Computed values

Ti$_{3}$W$_{2}$O$_{12}$ [Pbcn], interstitial Cl atom ($\mathrm{Cl_{i}}$); the study of a defect (r²SCAN, against HSE06's band edges); defect formation energy for a midgap Fermi level, minimized over the allowed atomic chemical potentials: 1.58 eV; midgap interstitial formation energy E$_{form}$ relative to the elemental phase: 0.38 eV
zinc-blende gallium arsenide, Co replacing Ga ($\mathrm{Co_{Ga}}$); the study of a defect (r²SCAN, against HSE06's band edges); defect formation energy for a midgap Fermi level, minimized over the allowed atomic chemical potentials: 0.78 eV